According to r²SCAN, Na₂USnS₄ [No. 10] has an energy of formation of -1.4 eV per atom.
According to r²SCAN, Ti₂RhAu [No. 123] has an energy of formation of -0.6 eV per atom.
At the r²SCAN level, Pm₆BiO₁₂ [No. 148] shows an energy of formation of -3.1 eV per atom.
According to r²SCAN, VPt₂Ag [No. 123] has an energy of formation of -0.4 eV per atom.
At the r²SCAN level, LiSc₂SbO₆ [No. 146] shows an energy of formation of -2.8 eV per atom.
At the r²SCAN level, Fe5Ir4 [I4/mmm] shows an energy of formation of -0.1 eV per atom.
At the r²SCAN level, Heusler AgAuZn₂ shows an energy of formation of -0.2 eV per atom.
At the r²SCAN level, CaHoCuS₃ [No. 63] shows an energy of formation of -1.9 eV per atom.
At the r²SCAN level, NASICON-type NaHf₂(AsO₄)₃ shows an energy of formation of -2.3 eV per atom.
At the r2SCAN+rVV10 level, K3LiPa3Se8 [R-3m] shows an energy of formation of -1.6 eV per atom.
At the r2SCAN+rVV10 level, C20H14Cl2 [P21/c] shows an energy of formation of 0.0 eV per atom.
According to r2SCAN+rVV10, SrTe₃S₆ [No. 36] has an energy of formation of -0.4 eV per atom.
At the r²SCAN level, Nd₂W₂O₉ [No. 14] shows an energy of formation of -3.0 eV per atom.
According to r2SCAN+rVV10, Hg₃Ga₄I₄ [No. 12] has an energy of formation of -0.1 eV per atom.
At the r2SCAN+rVV10 level, C10H18CaCl2F2N2O4 [P21] shows an energy of formation of -0.7 eV per atom.
At the r²SCAN level, HfTiGa2 [P4/mmm] shows an energy of formation of -0.5 eV per atom.
According to r²SCAN, LaGdIr2P2O2 [P4mm] has an energy of formation of -2.2 eV per atom.
At the r²SCAN level, Ba₂Ge₃ [No. 44] shows an energy of formation of -0.6 eV per atom.
At the r²SCAN level, Ti₃RhPd₂ [No. 47] shows an energy of formation of -0.6 eV per atom.
According to r²SCAN, Ti6Fe5Zn [Immm] has an energy of formation of -0.2 eV per atom.
At the r²SCAN level, AcSc(BO₃)₂ [No. 148] shows an energy of formation of -3.3 eV per atom.
According to r²SCAN, MoNiPt₆ [No. 123] has an energy of formation of -0.2 eV per atom.
According to r²SCAN, Mg3AgAu4 [P4/mmm] has an energy of formation of -0.5 eV per atom.
At the r2SCAN+rVV10 level, CrPSe₃S [No. 12] shows an energy of formation of -0.5 eV per atom.
At the r²SCAN level, Y₂PoO₂ [No. 139] shows an energy of formation of -3.1 eV per atom.
At the r2SCAN+rVV10 level, C₁₁H₁₅CrN₂O₁₀ [No. 15] shows an energy of formation of -0.7 eV per atom.
According to r²SCAN, Ca₂SiO₃Cl₂ [No. 87] has an energy of formation of -3.1 eV per atom.
At the r²SCAN level, LaY2Cu [P4mm] shows an energy of formation of 0.0 eV per atom.
According to r2SCAN+rVV10, Ga₂TeSeS [No. 9] has an energy of formation of -0.6 eV per atom.
At the r²SCAN level, La2Ga3Ge [P-6m2] shows an energy of formation of -0.8 eV per atom.
According to r²SCAN, Sr₂Au₂Sn [No. 71] has an energy of formation of -0.8 eV per atom.
According to r²SCAN, Sr₂UNpN₆ [No. 12] has an energy of formation of -1.2 eV per atom.